Computed values

Within r2SCAN, Ba4Zn3Fe2Ge3O16 in P21 is found to have a bulk modulus of 75 GPa.